Computed values

With r2SCAN, we obtain for MgTaIr₂ (I4/mmm) a ΔHf of -0.68 eV/atom.

With r2SCAN, we obtain for a chemically disordered alloy of (Gd₀.₆₂₅La₀.₃₇₅)₂CuO₄ (I4/mmm) a ΔHf of -2.87 eV/atom.

With r2SCAN+rVV10, we obtain for Sb3SI4Cl3 (P3m1) a ΔHf of -0.57 eV/atom.

Calculations on a chemically disordered alloy of Cu₂ZnSn₀.₇₅Ge₀.₂₅S₄ (Pmn2₁) with r2SCAN yield a ΔHf of -0.56 eV/atom.

With r2SCAN, we obtain for YCuOSe (P4/nmm) a ΔHf of -2.18 eV/atom.

With r2SCAN, we obtain for Ba2ScO4 (I4/mmm) a ΔHf of -3.00 eV/atom.

Calculations on SrMg₂As₂ (P3̄m1) with r2SCAN+rVV10 yield a ΔHf of -1.16 eV/atom.

Calculations on a random alloy of La3Ir0.25Ta0.75O7 (Cmcm) with r2SCAN yield a ΔHf of -3.45 eV/atom.

Measurements on PbS (Fm-3m) find a formation enthalpy of -100.4 kJ/mol (298 K). Calculations on rocksalt PbS with r2SCAN+rVV10 yield a ΔHf of -0.67 eV/atom.

As measured, NbO2 (I41/a) has a formation enthalpy of -794.24 kJ/mol, or -2.7439 eV/atom. With r2SCAN, we obtain for NbO₂ (P2₁/c) a ΔHf of -2.79 eV/atom.

Calculations on Sr₃CuPtO₆ (C2/c) with r2SCAN yield a ΔHf of -2.09 eV/atom.

Measurements on Ca3Si2O7 (rankinite, P21/c) find a formation enthalpy of -3943 kJ/mol (298 K). With r2SCAN, we obtain for Ca3Si2O7 (Ima2) a ΔHf of -3.31 eV/atom.

Measurements on Bi4SnTe7 (P-3m1) find a formation enthalpy of -255.8 kJ/mol (298 K, EMF). Calculations on Bi₄SnTe₇ (P3̄m1) with r2SCAN+rVV10 yield a ΔHf of -0.27 eV/atom.

With r2SCAN, we obtain for a random alloy of SrHf0.125Zr0.875O3 (I4/mcm) (remark: The cell didn't keep the structure that is given, since the atoms of one kind of site moved 0.37 Å together, so its values are those of a distorted form) a ΔHf of -3.60 eV/atom.

With r2SCAN+rVV10, we obtain for SiAsSe₃ (R3̄) a ΔHf of -0.28 eV/atom.

With r2SCAN+rVV10, we obtain for AuBrCl (P2₁/c) a ΔHf of -0.25 eV/atom.

With r2SCAN, we obtain for a chemically disordered alloy of (Sr₀.₃₅Ca₀.₆₅)₂CuO₃ (Immm) a ΔHf of -2.37 eV/atom.

Calculations on a chemically disordered alloy of Ti₀.₂₅Cr₀.₇₅Rh₃ (Pm3̄m) with r2SCAN yield a ΔHf of -0.27 eV/atom.

With r2SCAN, we obtain for a random alloy of Sc0.938In0.062N (Fm-3m) a ΔHf of -2.03 eV/atom.

With r2SCAN, we obtain for a chemically disordered alloy of Zr₂Si₀.₂₅Ni₀.₇₅ (I4/mcm) a ΔHf of -0.40 eV/atom.

With r2SCAN, we obtain for Al₄SiC₄ (P6₃mc) a ΔHf of -0.19 eV/atom.

Calculations on a chemically disordered alloy of Cr₀.₇₅V₂.₂₅Ge (Pm3̄n) with r2SCAN yield a ΔHf of -0.30 eV/atom.

With r2SCAN, we obtain for Be₂SeS (I4̄2d) a ΔHf of -1.07 eV/atom.

When TiO (phase not stated) is measured, the formation enthalpy is -124.15 kcal/mol (298 K). Calculations on TiO (P-62m) with r2SCAN yield a ΔHf of -2.80 eV/atom.

With r2SCAN+rVV10, we obtain for InTaCl₆ (R3̄m) a ΔHf of -1.50 eV/atom.

With r2SCAN+U+rVV10, we obtain for MgV₈O₂₀ (Pm) a ΔHf of -2.34 eV/atom.

Calculations on BaSrPt (C2/m) with r2SCAN+rVV10 yield a ΔHf of -0.64 eV/atom.

Calculations on a random alloy of AgGaTe0.5S1.5 (I-42d) with r2SCAN+rVV10 yield a ΔHf of -0.51 eV/atom.

With r2SCAN, we obtain for a chemically disordered alloy of (Ba₀.₇₅Sr₀.₂₅)₂SiO₄ (Pnma) a ΔHf of -3.26 eV/atom.

Calculations on AgGaTeS (Cc) with r2SCAN+rVV10 yield a ΔHf of -0.43 eV/atom.

Calculations on LiSc₃Cl₈ (R3̄m) with r2SCAN+rVV10 yield a ΔHf of -2.34 eV/atom.

With r2SCAN, we obtain for MgS2O7 (P-1) a ΔHf of -1.79 eV/atom.